- HfZr2N3 (C2/m), O_{N} (site 1 of 2), 16.7% O: PBEsol lattice constant a 5.558 Å, lattice parameter b 9.634 Å, unit cell dimension c 5.560 Å, average distance from the dopant site to its 6 nearest neighbors 2.344 Å, atomic volume change ΔΩ/Ω0 0.251 %